{"formula": "aminated m-HfO2(001) with 3.8 bridging NH2/nm² and 3.8 bridging OH/nm²", "case": "surface Hf atom (bonded to 5 O and N, and to O of the adsorbate; 1.2 Å below the adsorbate-free surface's top heavy atom) beside the adsorbed product of the step N-H* + MoO2Cl2 → N-MoO2Cl* + HCl, adsorbate coverage of 0.95 per nm²", "xc": "r2SCAN on r2SCAN+rVV10 geometries", "remark": "the surface is metastable, as it has a lower form; the product may have lower forms", "Bader charge of Hf (ground state) [e]": 2.61, "Bader charge of Hf (with the core hole, counting its charge) [e]": 2.75}